Simulation summary

DFT (r2SCAN) gives the (010) face of Zn3Ir3Mg2 (space group Amm2, no. 38) (11.8 Å film) a γ_surf of 1.55 J/m2. SG4 gives the (10-11) face of In4Ni2Mg (space group R-3m, no. 166) (11.1 Å film) (remark: doubtful: it includes the strain energy of another functional's geometry) a γ_surf of 0.97 J/m2. PET-MAD-S 1.6 (machine-learned potential) gives the (11-20) face of Rh4TiMg3 (space group R-3m, no. 166) (4.3 Å film) a γ_surf of 1.87 J/m2. r²SCAN+rVV10 gives the (100) surface of Cd5S4Se (space group I-4) (18.6 Å film) a γ_surf of 0.92 J/m2. DFT (r2SCAN) gives the (110) face of AlCoIrMg (space group F-43m, no. 216) (16.8 Å film) (remark: doubtful: it includes the strain energy of another functional's geometry) a γ_surf of 1.74 J/m2. hybrid DFT (HSE06) predicts that the (100) face of Fr5Br4I (space group Immm, no. 71) (7.9 Å film) has a γ_surf of 0.16 J/m2. DFT (LDA) predicts that the (100) face of Ta2ZrC (space group Cmmm, no. 65) (4.8 Å film) (remark: doubtful: it includes the strain energy of another functional's geometry) has a γ_surf of 2.66 J/m2. DFT (r2SCAN) predicts that the (111) face of Tl3Sr (space group Pm-3m, no. 221) (11.3 Å film) has a γ_surf of 0.44 J/m2. MACE-MPA-0 (machine-learned potential) gives the (10-10) surface of La2Rh3Ge (space group P63/mmc) (9.7 Å film) a γ_surf of 1.09 J/m2. r²SCAN+D3(BJ)-ATM predicts that the (001) face of Mg2GeO4 (space group Fddd, no. 70) (10.8 Å film) has a γ_surf of 1.32 J/m2. MS1 predicts that the (110) surface of TaNbW2 (space group Fm-3m) (11.3 Å film) (remark: doubtful: it includes the strain energy of another functional's geometry) has a γ_surf of 3.01 J/m2. r²SCAN+SOC predicts that the (11-20) surface of CsLaTe2 (space group R3m) (7.0 Å film) (remark: doubtful: it includes the strain energy of another functional's geometry) has a γ_surf of 0.46 J/m2. DFT (r2SCAN) predicts that the (10-10) face of AuZr3Hf3Sb2 (space group P-62m, no. 189) (20.0 Å film) has a γ_surf of 1.78 J/m2. DFT (PBEsol) predicts that the (110) surface of Fe6CoPt2Ni (space group P4mm) (3.8 Å film) has a γ_surf of 2.51 J/m2. optB88-vdW predicts that the (010) face of InAgMgSe3 (space group Cm, no. 8) (6.4 Å film) (remark: doubtful: it includes the strain energy of another functional's geometry) has a γ_surf of 0.51 J/m2. HSE12 gives the (001) face of CuPt2 (space group I4/mmm, no. 139) (22.3 Å film) (remark: doubtful: it includes the strain energy of another functional's geometry) a γ_surf of 1.99 J/m2. MACE-MPA-0 (machine-learned potential) predicts that the (100) face of Zn3Ni2Pd2 (space group R-3m, no. 166) (10.0 Å film) has a γ_surf of 1.65 J/m2. MACE-MPA-0 (machine-learned potential) gives the (110) face of inverse Heusler CoFe2Si (5.9 Å film) a γ_surf of 2.16 J/m2. optB88-vdW gives the (0001) surface of AuAl (space group P63/mcm) (4.8 Å film) (remark: doubtful: it includes the strain energy of another functional's geometry) a γ_surf of 0.91 J/m2. optB88-vdW predicts that the (001) surface of LaPdSn (space group Pnma) (4.0 Å film) (remark: doubtful: it includes the strain energy of another functional's geometry) has a γ_surf of 1.22 J/m2. r²SCAN+SOC predicts that the (010) face of Bi4In2Ba3 (space group C2/m, no. 12) (9.8 Å film) (remark: doubtful: it includes the strain energy of another functional's geometry) has a γ_surf of 0.51 J/m2. hybrid DFT (HSE06) gives the (101) face of FeNaP (space group P4/nmm, no. 129) (9.8 Å film) (remark: doubtful: it includes the strain energy of another functional's geometry) a γ_surf of -0.50 J/m2. r²SCAN+SOC predicts that the (010) surface of Au6Ag2Ge (space group Cmmm) (14.1 Å film) has a γ_surf of 1.02 J/m2. hybrid DFT (HSE06) gives the (110) face of NiY2F8 (space group C2/m, no. 12) (16.5 Å film) a γ_surf of 1.02 J/m2.